Calculated properties

At the rVV10 level, Bi2S3Sb2Se3 (R3m) (remark: without LO-TO splitting) shows an ω_max(Γ) of 243 1/cm. At the DFT (PBEsol) level, Cs2O3Te (P321) shows a lowest optical phonon frequency at Γ (imaginary shown as negative) of 45.11 1/cm, a one-third of the trace of the high-frequency dielectric tensor of 3.035, an isotropically averaged refractive index n(λ → ∞) of 1.742 and a Δn (n_e − n_o) of -0.041. According to MACE-MPA-0 (machine-learned potential), CdInSbS (Cm) has a mean atomic volume of 31 Å³ per atom. At the DFT (PBEsol) level, Al3BiIn3P5 (Cm) shows a mean atomic volume of 24 Å³ per atom. According to r2SCAN meta-GGA, In5AlAs6 (indium aluminum arsenide) (P-4m2) (remark: without LO-TO splitting) has an ω_max(Γ) of 346 1/cm. According to PBEsol+U, GdAuF6 (gadolinium gold fluoride) (R-3) has a highest spin magnetic moment among all atomic sites of 6.841 μ_B. According to DFT (PBEsol), HgInNO (Pmc21) has a lowest optical phonon frequency at Γ (imaginary shown as negative) of 37.59 1/cm. At the BLYP level, Pd5Tl (Cmmm) shows a mean atomic volume of 18 Å³ per atom.